{"compound": "c-BN", "system": "O–C complex (O_N–C_N), ground-state configuration in each charge state", "method": "HSE", "remark": "not checked against measurements", "defect relaxation volume for q = 0 [Å³]": 2.2, "(dE_f/dε_∥)_min over orientations, (001) biaxial strain, tension positive, q = 0 [meV/%]": -89, "max. slope of formation energy vs. (001) biaxial tensile strain across orientational variants of the defect, charge 0 [meV/%]": -82, "minimum ∂E_form/∂ε over orientations, uniaxial tension along [110] with lateral relaxation, charge state 0 [meV/%]": -51, "strain derivative of the defect formation energy for uniaxial stress along [110] (tensile strain positive), charge state 0, maximum over defect orientations [meV/%]": -37}
{"compound": "zinc-blende InP", "space_group": "F-43m", "system": "Ti on In's site next to a vacancy of In, in the lowest form on its migration path", "method": "HSE", "remark": "the same calculation in r2SCAN missed its lab check", "ΔV_rel (q = -2, E_F = E_V) [Å³]": -24.4, "relaxation volume ΔV_rel of the -2 charge state, Fermi energy at the conduction band edge [Å³]": -52.8}